First-principles data

When BiInRuO6 (P-31c) is calculated with r2SCAN, the nearest-neighbour bond length d(Ru–O) is 1.94 angstrom, the nearest-neighbour bond length d(In–O) is 2.14 angstrom and the nearest-neighbour bond length d(Bi–O) is 2.29 angstrom.
We ran r2SCAN on Sr2Zn2GeSi (P-6m2) and found that its λ at the reflectance dip is 410 nm and its reflectance at the dip is 33 %.
We ran r2SCAN on Ce5C6Br3 (C2/m) and found that its enthalpy of formation is -0.98 eV/atom.
We ran r2SCAN on Sc6Te3SeS2 (C2/m) and found that its λ at the reflectance dip is 440 nm and its reflectance at the dip is 24 %.